Calculated properties

r2SCAN+rVV10 gives NiIn$_2$Se$_4$ (#1) a Ni–Se nearest-neighbor distance of 2.39 Å and an In–Se nearest-neighbor distance of 2.60 Å.